Formula  Symmetry  System  Functional  Remark  Result
Lu$_2$O$_5$Se  No. 39  -  rVV10  doubtful  mean electron effective mass 1.74 electron masses
CuInSn  No. 166  -  PBEsol  -  formation energy -0.03 eV per atom
Ti2Si2MoC5  P3m1  -  r2SCAN  -  reflectance at 589 nm 35.54 %; refractive index at 589 nm 3.415; extinction coefficient at 589 nm 1.304; refractive index at 193 nm 2.073; extinction coefficient at 193 nm 1.637
Ca$_3$O$_7$V$_2$  No. 139  -  vdW-DF-cx  doubtful: it includes the strain energy of another functional's geometry  formation energy -3.11 eV per atom
CdPb$_6$SnTe$_8$  No. 10  -  SevenNet-0 (machine-learned potential)  -  shear modulus (Hill average) 18.17 GPa; Young's modulus (Hill average) 46.88 GPa; Poisson's ratio (Hill average) 0.290; longitudinal speed of sound in a polycrystal 2.848 km/s; transverse speed of sound in a polycrystal 1.549 km/s; elastic Debye temperature 158.5 K
Al$_3$InS$_4$  No. 186  -  B1WC  -  onset of strong absorption (10 per μm) 3.567 eV; reflectance at 589 nm 18.73 %; refractive index at 589 nm 2.526; extinction coefficient at 589 nm 0.000; refractive index at 193 nm 2.679; extinction coefficient at 193 nm 1.720
BaF$_6$Sn  No. 225  +1.6% biaxial strain in (111), no Poisson relaxation  G0W0+BSE  -  binding energy of the lowest direct exciton 3.382 eV; energy of the lowest bright exciton 7.726 eV; refractive index at 589 nm with excitons 1.346
GeNi$_7$  No. 187  -  rVV10  -  density of states within about 0.2 eV of the Fermi level 1.605 states/eV per atom; spin polarisation near the Fermi level -63.26 %; largest spin moment on one atom 0.600 μB